Calculated properties

r2SCAN+rVV10 run on free-standing (-111) slab of monoclinic (P21/c) HfO2 with 5 cation layers, NH3 coverage of 3 per 44 Å² on each side (remark: not checked against measurements) finished: in-plane surface stress τ in the direction of the 6.69 Å cell vector (positive in tension) = 0.73 N/m, transverse surface stress (90° to the 6.69 Å cell axis, tensile > 0) = 0.38 N/m, absolute shear surface stress along the 6.69 Å lattice vector = 0.21 N/m